Calculated properties

According to HSE06+D3, trigonal LuHBrI [P$\bar{3}$m1] (P-3m1 order with 25% unlike pairs) has a configurational energy relative to the ordered P$\bar{3}$m1 structure containing 10% unlike pairs of 0.089 meV/atom.